First-principles data

[r2SCAN] InP (F-43m) at a substitutional Mg doping level of 3.1×10²⁰ cm⁻³ (In-site dopant fraction x = 1.56%), periodic array of neutral dopants, at the undoped r2SCAN+rVV10 lattice, site symmetry -43m (remark: not checked against measurements): avg. NN bond length at the Mg atom = 2.513 Å, deviation of the magnesium position from the ideal site = 0.00 Å, mean nearest-neighbour distance at the substitution site in the pristine host = 2.549 Å
[r2SCAN] heavily doped InGaZnO₄ (R3m) in which 3.1×10²¹ magnesium atoms per cm³ replace 25% of the zinc atoms, crystal with Ga and Zn in separate layers, periodic array of neutral dopants, at the undoped r2SCAN lattice, site symmetry 3m (remark: not checked against measurements): avg. NN bond length at the Mg atom = 1.986 Å, smallest interatomic separation between Mg and its nearest neighbors (NN) = 1.981 Å, maximum Mg–ligand bond length = 2.001 Å, deviation of the magnesium position from the ideal site = 0.06 Å, mean nearest-neighbour distance at the substitution site in the pristine host = 1.987 Å